Simulation summary

Crystal, Symmetry, System, Method, Remark, Result, measured
Pt(1 1 2), Fm-3m, "unreconstructed, vicinal to (111)", RPBE on rescaled PBEsol geometries, not checked against measurements, work function Φ 5.50 eV, Pt (Fm-3m): work function 5.3 eV (in vacuum)
pseudomorphic copper film two atomic layers thick on (110)-oriented molybdenum, -, -, r2SCAN+rVV10, the added element's arrangement is assumed, work function Φ 4.33 eV, -
Zn(11-20), P63/mmc, "15.7 Å slab, relaxed in the 1×1 cell, cut between atomic planes 1.30 Å apart", r²SCAN, may depend on the slab's thickness, work function Φ 4.12 eV, "Zn (hcp, P63/mmc): work function 4.3 eV"
TaN(1 1 1), Fm-3m, "17.8 Å slab, relaxed in the 1×1 cell, cut between atomic planes 1.27 Å apart, with Ta outermost on one side and N on the other", r²SCAN, "in r2SCAN the structure is unstable, or nearly so, even before it's strained; may depend on the slab's thickness; the slab may have begun to change phase, so it may depend on the thickness; the clean faces are a reconstruction, which may need heat to form; the slab has begun to turn into another phase", work function Φ (on the side cut with Ta outermost) 5.02 eV; work function Φ (on the side cut with N outermost) 4.67 eV, -